AuPd2In2 [#107] was studied in optB88-vdW, where its density of electronic states g(E) within roughly 0.2 eV on either side of the Fermi level equals 0.389 states/eV per atom.

Within BLYP, NbCoCu4 [#216] (same cell size and shape as NbIrCu4) is found to have a density of electronic states g(E) within roughly 0.2 eV on either side of the Fermi level of 0.480 states/eV per atom, a spin polarization ratio near the Fermi energy of 4.23 % and a maximum site-projected spin moment of 0.933 Bohr magnetons.

VCo2Pt [#123] was studied in DFT (LDA), where its density of electronic states g(E) within roughly 0.2 eV on either side of the Fermi level equals 0.731 states/eV per atom, its ⟨v_F⟩ equals 2.521 10⁵ m/s, its spin polarization ratio near the Fermi energy equals -32.61 % and its maximum site-projected spin moment equals 0.642 Bohr magnetons.

NiSi [#59] (applied [100]–[001] shear of +1.2%) was studied in DFT-r2SCAN, where its density of electronic states g(E) within roughly 0.2 eV on either side of the Fermi level equals 0.258 states/eV per atom, its ⟨v_F⟩ equals 6.166 10⁵ m/s, its elastic strain energy equals 0.647 meV per atom and its τ equals 1.522 GPa.

Within PBEsol+SOC, Ti2NiAl3 [#166] (same cell size and shape as Hf2NiAl3) is found to have a density of electronic states g(E) within roughly 0.2 eV on either side of the Fermi level of 1.059 states/eV per atom, a maximum site-projected spin moment of 0.411 Bohr magnetons and a maximum absolute local orbital moment of 0.006 Bohr magnetons.

Y2Pt3PdAl2 [#156] (-1.5% [0001] uniaxial strain) was studied in revTPSS, where its density of electronic states g(E) within roughly 0.2 eV on either side of the Fermi level equals 0.531 states/eV per atom.

Fe4Co3Ni [#139] was studied in SOGGA11, where its density of electronic states g(E) within roughly 0.2 eV on either side of the Fermi level equals 1.168 states/eV per atom, its spin polarization ratio near the Fermi energy equals -73.84 % and its maximum site-projected spin moment equals 2.596 Bohr magnetons.

2H-TaSe2 [P63/mmc] (-2.4% uniaxial strain along [1-100]) was studied in MS-PBEl, where its density of electronic states g(E) within roughly 0.2 eV on either side of the Fermi level equals 0.765 states/eV per atom.

NaTiS2 [#164] was studied in DFT (LDA), where its density of electronic states g(E) within roughly 0.2 eV on either side of the Fermi level equals 0.638 states/eV per atom and its ⟨v_F⟩ equals 2.990 10⁵ m/s.

TaNi6Cd [#123] was studied in LAK, where its density of electronic states g(E) within roughly 0.2 eV on either side of the Fermi level equals 0.879 states/eV per atom.

Within DFT (LDA), HfZr2Cu [#123] is found to have a density of electronic states g(E) within roughly 0.2 eV on either side of the Fermi level of 0.754 states/eV per atom, a G_H of 50.10 GPa, an aggregate Young's modulus Y (VRH) of 133.2 GPa, an elastic stiffness c11 of 201.0 GPa, an elastic stiffness c12 of 74.87 GPa and an elastic stiffness c13 of 113.7 GPa.

Within OFR2, MgY2Ni4Sn3 [P-4m2] (on the lattice of MgY2Ni4Ge3) is found to have a density of electronic states g(E) within roughly 0.2 eV on either side of the Fermi level of 0.583 states/eV per atom.

Within r2SCAN+SOC, Nb2TaAu2 [I4/mmm] (on the lattice of Nb2VAu2) is found to have a density of electronic states g(E) within roughly 0.2 eV on either side of the Fermi level of 0.658 states/eV per atom.

Ba2CuO2Cl2 [#139] was studied in r2SCAN+rVV10, where its density of electronic states g(E) within roughly 0.2 eV on either side of the Fermi level equals 0.124 states/eV per atom.

CoCuP [F-43m] (on the lattice of CoCuAs) was studied in optPBE-vdW, where its density of electronic states g(E) within roughly 0.2 eV on either side of the Fermi level equals 0.922 states/eV per atom, its ⟨v_F⟩ equals 3.970 10⁵ m/s, its spin polarization ratio near the Fermi energy equals -11.26 % and its maximum site-projected spin moment equals 0.604 Bohr magnetons.

MoFe4Au [#216] (-1% (001) biaxial strain) was studied in TM (remark: doubtful), where its density of electronic states g(E) within roughly 0.2 eV on either side of the Fermi level equals 0.709 states/eV per atom, its spin polarization ratio near the Fermi energy equals 1.67 % and its maximum site-projected spin moment equals 1.834 Bohr magnetons.

NbZnGa [#194] was studied in DFT-HSE06, where its density of electronic states g(E) within roughly 0.2 eV on either side of the Fermi level equals 0.593 states/eV per atom.

Hf4CuAl [#123] was studied in r2SCAN-L, where its density of electronic states g(E) within roughly 0.2 eV on either side of the Fermi level equals 0.680 states/eV per atom.

Ti3C2 [#164] was studied in DFT-PBEsol, where its density of electronic states g(E) within roughly 0.2 eV on either side of the Fermi level equals 0.607 states/eV per atom, its G_H equals 78.89 GPa, its aggregate Young's modulus Y (VRH) equals 204.5 GPa, its elastic stiffness c11 equals 373.5 GPa, its elastic stiffness c12 equals 109.8 GPa and its elastic stiffness c13 equals 78.38 GPa.

Within DFT-PBEsol, Mn5CoNi [#160] (+1% (0001) biaxial strain) is found to have a density of electronic states g(E) within roughly 0.2 eV on either side of the Fermi level of 1.456 states/eV per atom, an elastic strain energy of 3.974 meV per atom and a mean in-plane normal stress in the tension-positive convention of 5.946 GPa.

Ir2Co3PtAl2 [#47] (-1% (001) biaxial strain) was studied in DFT-r2SCAN, where its density of electronic states g(E) within roughly 0.2 eV on either side of the Fermi level equals 0.492 states/eV per atom, its spin polarization ratio near the Fermi energy equals -38.78 %, its maximum site-projected spin moment equals 1.972 Bohr magnetons, its elastic strain energy equals 2.507 meV per atom and its mean in-plane normal stress in the tension-positive convention equals -2.979 GPa.

Within DFT (LDA), La2NiVO6 [#148] (at p = 1.5 GPa) is found to have a density of electronic states g(E) within roughly 0.2 eV on either side of the Fermi level of 0.493 states/eV per atom, a spin polarization ratio near the Fermi energy of -98.19 % and a maximum site-projected spin moment of 1.282 Bohr magnetons.

Within DFT-PBEsol, Fe7Ge [#225] is found to have a density of electronic states g(E) within roughly 0.2 eV on either side of the Fermi level of 0.981 states/eV per atom, a spin polarization ratio near the Fermi energy of -30.90 % and a maximum site-projected spin moment of 2.345 Bohr magnetons.

Within PBEsol+SOC, NpPt2Ge2 [#139] (remark: not the ground state) is found to have a density of electronic states g(E) within roughly 0.2 eV on either side of the Fermi level of 1.567 states/eV per atom, a maximum site-projected spin moment of 3.281 Bohr magnetons and a maximum absolute local orbital moment of 3.170 Bohr magnetons.